First-principles data

CoTi (space group Pm3̄m), bound C–vacancy pair, with the vacancy on the Co site,, C coordinated by 2 Co and 4 Ti / r2SCAN meta-GGA (remark: not checked against measurements; run without spin, though r2SCAN and PBEsol would make the crystal ferromagnetic; a site further from the vacancy may bind it more) / interstitial C–vacancy binding energy without zero-point correction (positive = attractive): -0.05 eV / ZPE-corrected binding energy of interstitial carbon to the vacancy (positive for attraction): -0.05 eV